| Crystal | Symmetry | Case | Method | Remark | Result |
|---|---|---|---|---|---|
| cubic Al2CrIr | No. 225 | neutral Cr-on-Ir antisite defect, supercell size: 32 atoms | HSE06 hybrid DFT | - | density of states within about 0.4 eV of the Fermi energy 0.159 states/eV per atom; spin polarization ratio near the Fermi energy -2.20 %; net magnetic moment of the simulation cell (spin only) 26.3 Bohr magnetons; highest spin magnetic moment among all atomic sites 3.397 Bohr magnetons |
| orthorhombic HfO8TiW2 | No. 44 | substitutional N on the O site (site 1 of 4), 3.12% N substitution | DFT (PBEsol) | doubtful: the average over energy may be far from the value at the Fermi level itself, and can even change the other way | density of states within about 0.4 eV of the Fermi energy 0.410 states/eV per atom |
| TaNb5As2P4 | Cm | neutral As vacancy (site 2 of 2), 36-atom cell | r2SCAN meta-GGA | - | density of states within about 0.4 eV of the Fermi energy 0.336 states/eV per atom |
| tetragonal In2Ru | No. 123 | neutral Ru-on-In antisite defect, supercell size: 24 atoms | HSE06 hybrid DFT | - | density of states within about 0.4 eV of the Fermi energy 0.399 states/eV per atom |
| TaTiCo5Ru | Pmm2 | - | r2SCAN meta-GGA | - | density of states within about 0.4 eV of the Fermi energy 1.233 states/eV per atom |
| orthorhombic AuFe3O | No. 63 | substitutional N on the O site, 1 out of 6 | r²SCAN+rVV10 | - | density of states within about 0.4 eV of the Fermi energy 0.480 states/eV per atom; spin polarization ratio near the Fermi energy -54.47 %; net magnetic moment of the simulation cell (spin only) 57.67 Bohr magnetons; highest spin magnetic moment among all atomic sites 3.232 Bohr magnetons |
| moncheite (platinum ditelluride) | - | substitutional Co on the Pt site, 1 out of 9 | HSE06 hybrid DFT | - | density of states within about 0.4 eV of the Fermi energy 0.227 states/eV per atom |
| rhombohedral Hf2Ir3Sc2 | No. 166 | substitutional Pd on the Ir site (11-fold site), 1 out of 21 | DFT (PBEsol) | - | density of states within about 0.4 eV of the Fermi energy 0.416 states/eV per atom |
| Cr3Si-type trimolybdenum silicide | - | substitutional In on the Mo site, 1 out of 24 | DFT (PBEsol) | - | density of states within about 0.4 eV of the Fermi energy 0.516 states/eV per atom |
| trigonal Bi3Pt2Te | No. 147 | substitutional Se on the Te site, 1 out of 6 | AM05 | - | density of states within about 0.4 eV of the Fermi energy 0.457 states/eV per atom |
| monoclinic N3OTi8 | No. 12 | - | r2SCAN meta-GGA | - | density of states within about 0.4 eV of the Fermi energy 0.683 states/eV per atom |
| hexagonal C2InSZr4 | No. 187 | neutral C vacancy, supercell size: 32 atoms | r2SCAN meta-GGA | - | density of states within about 0.4 eV of the Fermi energy 0.360 states/eV per atom |